DFT results

compound; space group; system; theory; remark; principal ²⁹Si hyperfine value (smallest in size) [MHz]; principal ²⁹Si hyperfine value (middle in size) [MHz]; principal ²⁹Si hyperfine value (largest in size) [MHz]
4H-SiC; P63mc; Ga on Si's site next to O on C's site, 4H polytype, charge 0, spin 1/2, on the hexagonal site of Si and the quasi-cubic site of C, about C1 symmetry, nucleus: Si with 4 C at 1.88 to 1.90 Å, 2.88 Å from the atom with the most spin; DFT-HSE06; the isotropic part lacks core polarization; -49.1; -50.7; -56.0
α-quartz SiO2; -; C substituting for O neighboring a Cu interstitial (C_O–Cu_i), charge +2, spin 1/2, about C1 symmetry, nucleus: Si with 3 O at 1.57 to 1.68 Å and 1 C at 1.84 Å, 1.84 Å from the atom with the most spin; DFT-HSE06; "may be spin-contaminated; the isotropic part lacks core polarization"; 24.3; 29.5; 32.3